Q: What does r2SCAN+rVV10 give for AlB3N4 (space group Pm) (uniaxial strain ε = -0.5% along [001])?
A: The E_strained − E_unstrained is 0.298 meV atom⁻¹ and the stress along the uniaxial loading direction (positive for tension) is -1.736 GPa.

Task: estimate the r2SCAN+rVV10 result for CsKCd2SPo2 (space group Cm) ((001) plane strained biaxially by +2.4%).
Answer: E_strained − E_unstrained 4.193 meV atom⁻¹ and half-trace of the in-plane stress tensor (compression negative) 0.748 GPa

Task: estimate the DFT-PBEsol result for ZnHfN2 (space group P3m1) (uniaxial strain ε = +4.5% along [0001]).
Answer: E_strained − E_unstrained 23.53 meV atom⁻¹ and stress along the uniaxial loading direction (positive for tension) 14.55 GPa

Task: estimate the DFT-PBEsol result for Mg2Si2PSbAs2 (space group C2) (-3% biaxial strain in the (001) plane).
Answer: E_strained − E_unstrained 13.77 meV atom⁻¹ and half-trace of the in-plane stress tensor (compression negative) -3.080 GPa

Task: estimate the DFT-r2SCAN result for ferroelectric lithium metatantalate (space group R3c) (uniaxial strain ε = +3% along [0001]).
Answer: E_strained − E_unstrained 6.872 meV atom⁻¹ and stress along the uniaxial loading direction (positive for tension) 7.040 GPa

Task: estimate the CHGNet 0.3.0 (machine-learned potential) result for Heusler ScPd2Sn (space group Fm-3m) (+2% uniaxial strain along [001]).
Answer: E_strained − E_unstrained -0.158 meV atom⁻¹ and stress along the uniaxial loading direction (positive for tension) -0.141 GPa

Q: What does AM05 give for InAl3PSb3 (space group R3m) (uniaxial strain ε = -2% along [11-20])?
A: The E_strained − E_unstrained is 2.929 meV atom⁻¹ and the stress along the uniaxial loading direction (positive for tension) is -1.655 GPa.

Q: What does DFT-PBEsol give for YNbN2 (space group P63/mmc) (+4.5% (0001) biaxial strain, out-of-plane dimension fixed)?
A: The E_strained − E_unstrained is 81.55 meV atom⁻¹ and the half-trace of the in-plane stress tensor (compression negative) is 22.18 GPa.

Q: What does BLYP+D3 give for In4GaP3Sb2 (space group R3m) ((11-20) plane strained biaxially by -0.8%)?
A: The E_strained − E_unstrained is 1.080 meV atom⁻¹ and the half-trace of the in-plane stress tensor (compression negative) is -0.741 GPa.

Task: estimate the MACE-MPA-0 (machine-learned potential) result for Ag2HgGeS2Te2 (space group C2) (uniaxial strain ε = -1.5% along [010]).
Answer: E_strained − E_unstrained 0.339 meV atom⁻¹ and stress along the uniaxial loading direction (positive for tension) -0.253 GPa

Q: What does DFT-PBEsol give for CsLiCu2Br4 (space group I222) (-1% uniaxial strain along [100])?
A: The E_strained − E_unstrained is 0.132 meV atom⁻¹ and the stress along the uniaxial loading direction (positive for tension) is -0.135 GPa.

Task: estimate the DFT-r2SCAN result for CdSiPBi (space group I212121) (+2.4% uniaxial strain along [010], other dimensions held).
Answer: E_strained − E_unstrained 3.876 meV atom⁻¹ and stress along the uniaxial loading direction (positive for tension) 1.914 GPa

Q: What does SevenNet-0 (machine-learned potential) give for CdZn3Te4 (space group P-4m2) ((001) plane strained biaxially by +0.8%)?
A: The E_strained − E_unstrained is 0.507 meV atom⁻¹ and the half-trace of the in-plane stress tensor (compression negative) is 0.321 GPa.

Q: What does MACE-MPA-0 (machine-learned potential) give for ZrPd3Au2 (space group Cmmm) ((001) plane strained biaxially by +2%)?
A: The E_strained − E_unstrained is 6.591 meV atom⁻¹ and the half-trace of the in-plane stress tensor (compression negative) is 2.948 GPa.

Q: What does r2SCAN+D4 give for InAl3Sb2As2 (space group Cm) (+1.6% (010) biaxial strain, out-of-plane dimension fixed)?
A: The E_strained − E_unstrained is 6.225 meV atom⁻¹ and the half-trace of the in-plane stress tensor (compression negative) is 2.226 GPa.

Q: What does MEAM (force field) give for B2 cobalt monoaluminide ([001]–[110] shear strain: +3%)?
A: The E_strained − E_unstrained is 4.585 meV atom⁻¹ and the shear stress is 4.203 GPa.

Task: estimate the PET-MAD-S 1.6 (machine-learned potential) result for B1 strontia (uniaxial strain ε = -2.4% along [111]).
Answer: E_strained − E_unstrained 4.177 meV atom⁻¹ and stress along the uniaxial loading direction (positive for tension) -3.143 GPa

Q: What does PET-OMat-S (machine-learned potential) give for L12 Fe3Ga (space group Pm-3m) (+1% biaxial strain in the (001) plane)?
A: The E_strained − E_unstrained is 0.748 meV atom⁻¹ and the half-trace of the in-plane stress tensor (compression negative) is 0.883 GPa.

Q: What does MACE-MPA-0 (machine-learned potential) give for CuIn (space group P63/mmc) (uniaxial strain ε = +1.5% along [1-100])?
A: The E_strained − E_unstrained is 0.237 meV atom⁻¹ and the stress along the uniaxial loading direction (positive for tension) is 0.245 GPa.

Q: What does r2SCAN+rVV10 give for Ge2As2Te5 (space group P-3m1) ((10-10) plane strained biaxially by -2.4%)?
A: The E_strained − E_unstrained is 8.550 meV atom⁻¹ and the half-trace of the in-plane stress tensor (compression negative) is -2.182 GPa.

Task: estimate the PET-OMAD-S (machine-learned potential) result for Ca2Sn3O8 (space group C2/m) (+2% uniaxial strain along [010], other dimensions held).
Answer: E_strained − E_unstrained 3.606 meV atom⁻¹ and stress along the uniaxial loading direction (positive for tension) 4.053 GPa

Task: estimate the r2SCAN+rVV10 result for Si2CN4 (space group Aea2) (uniaxial [100] strain of +2.4%, laterally clamped).
Answer: E_strained − E_unstrained 3.936 meV atom⁻¹ and stress along the uniaxial loading direction (positive for tension) 4.145 GPa

Task: estimate the SevenNet-0 (machine-learned potential) result for CdGaSbTe (space group R3m) (+2.25% biaxial strain in the (0001) plane).
Answer: E_strained − E_unstrained 5.188 meV atom⁻¹ and half-trace of the in-plane stress tensor (compression negative) 1.122 GPa

Task: estimate the MEAM (force field) result for 3C-SiC (space group F-43m) (+3% biaxial strain in the (111) plane).
Answer: E_strained − E_unstrained 25.31 meV atom⁻¹ and half-trace of the in-plane stress tensor (compression negative) 12.62 GPa